DFT results

At the r²SCAN on r²SCAN+rVV10 geometries level, a Br atom (bonded to Zr; one of 4 alike) of intact adsorbed ZrBr4 on (101) face of alpha-cristobalite SiO2 carrying 4.9 hydroxyls per square nanometre as single silanols (areal coverage of 0.61 per square nanometer) shows a Bader charge of Br (ground state) of -0.57 e, a Bader charge of Br (with the core hole, counting its charge) of 0.09 e, an adsorbate's gain of Bader electrons with the core hole (which overstates the charge transfer) of 0.10 and a range of the initial-state Br 3d5/2 shifts over the like atoms (highest less lowest) of 0.41 eV.

At the r²SCAN on r²SCAN+rVV10 geometries level, a Br atom (no bond to the surface; accepting 3 H bonds from O) of reacted HBr (split into Br (with no bond to the surface) and H (on O)) on amorphous Al2O3 with 7.2 OH groups/nm² (areal coverage of 0.90 per square nanometer) (remark: one small patch, and a learned potential made the glass; the surface is metastable, as it has a lower form; other products may be lower) shows a Bader charge of Br (ground state) of -0.72 e, a Bader charge of Br (with the core hole, counting its charge) of 0.07 e and an adsorbate's gain of Bader electrons with the core hole (which overstates the charge transfer) of 0.21.

At the r²SCAN on r²SCAN+rVV10 geometries level, a Br atom (bonded to Si of the surface) of reacted HBr (split into Br (on Si) and H (on Si)) on bare NiSi(010), in the setting Pnma, whose b is the shortest axis (coverage 0.89 per nm²) (remark: the thin slab distorts; the surface is metastable, as it has a lower form; other products may be lower) shows a Bader charge of Br (ground state) of -0.67 e, a Bader charge of Br (with the core hole, counting its charge) of -0.04 e and an adsorbate's gain of Bader electrons with the core hole (which overstates the charge transfer) of 0.37.

At the r²SCAN on r²SCAN+rVV10 geometries level, a Br atom (bonded to Hf, and to Mo of the surface) of intact adsorbed HfBr4 on p(2×1)-O/Mo(110) (0.5 ML, threefold hollow) (areal coverage of 0.89 per square nanometer) (remark: partly dissociated, with a bond stretched by over 18%) shows a Bader charge of Br (ground state) of -0.54 e, a Bader charge of Br (with the core hole, counting its charge) of 0.01 e and an adsorbate's gain of Bader electrons with the core hole (which overstates the charge transfer) of 0.57.

According to r2SCAN, Br hopping between interstitial positions in iridium [No. 225] (at the energy maximum along the 3D migration pathway, Br 6-fold coordinated by Ir, host Ir pushed off regular sites) has a Bader charge of Br of 0.00 e and a Bader volume of Br of 12.3 Å³.

At the r²SCAN on r²SCAN+rVV10 geometries level, a Br atom (in AlBr2; bonded to Al; accepting 3 H bonds from N; one of 2 alike) of the adsorbed product of the step N-H* + AlBr3 → N-AlBr2* + HBr on NH2/H-terminated AlN(10-10) (one NH2 on each top-layer Al, one H on each top-layer N) (areal coverage of 1.08 per square nanometer) (remark: the product may have lower forms) shows a Bader charge of Br (ground state) of -0.77 e, a Bader charge of Br (with the core hole, counting its charge) of 0.02 e and an adsorbate's gain of Bader electrons with the core hole (which overstates the charge transfer) of 0.18.

According to r²SCAN on r²SCAN+rVV10 geometries, a Br atom (bonded to Si of the surface) of reacted HfBr4 (split into Br3ClHf (with Cl from the slab, with no bond to the surface) and Br (on Si)) on silicon (100) surface in the 2×1 reconstruction with one chlorine atom bonded to each dimer atom (areal coverage of 0.85 per square nanometer) (remark: other products may be lower) has a Bader charge of Br (ground state) of -0.64 e, a Bader charge of Br (with the core hole, counting its charge) of 0.03 e and an adsorbate's gain of Bader electrons with the core hole (which overstates the charge transfer) of 0.26.

At the r²SCAN on r²SCAN+rVV10 geometries level, a Br atom (bonded to Ti; accepting 2 H bonds from N; one of 4 alike) of intact adsorbed TiBr4 on β-Si3N4(0001) slab terminated by 6.0 NH2 and 6.0 NH per square nanometer of surface (areal coverage of 0.67 per square nanometer) (remark: less sure, as electrons probably drifted into a level that the hole pulls down) shows a Bader charge of Br (with the core hole, counting its charge) of 0.08 e and an adsorbate's gain of Bader electrons with the core hole (which overstates the charge transfer) of 0.20.

According to r²SCAN on r²SCAN+rVV10 geometries, a Br atom (bonded to H, and to Rh of the surface) of intact adsorbed HBr on uncovered (111) face of rhodium (areal coverage of 1.01 per square nanometer) (remark: at best metastable, as a reacted form is lower) has a Bader charge of Br (ground state) of -0.07 e, a Bader charge of Br (with the core hole, counting its charge) of 0.23 e and an adsorbate's gain of Bader electrons with the core hole (which overstates the charge transfer) of 0.65.

At the r²SCAN on r²SCAN+rVV10 geometries level, a Br atom (bonded to 3 Cu of the surface) of reacted BBr3 (split into BBr2 (on Cu) and Br (on Cu)) on uncovered (111) face of copper (areal coverage of 1.14 per square nanometer) (remark: other products may be lower) shows a Bader charge of Br (ground state) of -0.45 e, a Bader charge of Br (with the core hole, counting its charge) of 0.03 e and an adsorbate's gain of Bader electrons with the core hole (which overstates the charge transfer) of 0.60.

According to r2SCAN, an interstitial Br atom in wolfram [No. 229] (bromine in its most stable position, adjacent to 5 W, with off-site displacement of host W) has a Bader charge of Br of -0.82 e and a Bader volume of Br of 14.4 Å³.

According to r²SCAN on r²SCAN+rVV10 geometries, a Br atom (bonded to Hf) of intact adsorbed HfBr4 on hydroxylated monoclinic HfO2(-111) surface (2.3 terminal OH/nm², 2.3 bridging OH/nm²) (areal coverage of 0.76 per square nanometer) (remark: at best metastable, as a reacted form is lower; a bond of the surface opens) has a Bader charge of Br (ground state) of -0.60 e, a Bader charge of Br (with the core hole, counting its charge) of 0.10 e and an adsorbate's gain of Bader electrons with the core hole (which overstates the charge transfer) of 0.24.